1. ZnBeI4 (I222): r2SCAN+rVV10 shifted to the HSE06 gap refractive index at 589 nm (along a) 2.13, refractive index at 589 nm (along b) 2.04, refractive index at 589 nm (along c) 2.04